Computed values

RuIrZnSn in P4mm; PBEsol (remark: without LO-TO splitting); top zone-centre optical mode 224 1/cm